First-principles data

compound  case  method  result
zinc blende GaN with P on 4.17% of the anion sites  stress-free, Ga48P2N46 cell  r²SCAN+rVV10  effective CN of Ga 3.9; mean bond length of gallium atoms 1.956 Å; effective CN of P 4.0; mean bond length of phosphorus atoms 2.211 Å; effective CN of N 4.0; mean bond length of nitrogen atoms 1.951 Å
rocksalt-structured GaN with 4.17% of its cation sites taken by Be and 4.17% by Zr  stress-free, one quasi-random Ga44Be2Zr2N48 cell  r²SCAN+rVV10  effective CN of Ga 5.9; mean bond length of gallium atoms 2.105 Å; effective CN of Zr 5.9; mean bond length of zirconium atoms 2.181 Å; effective CN of Be 3.0; mean bond length of beryllium atoms 1.713 Å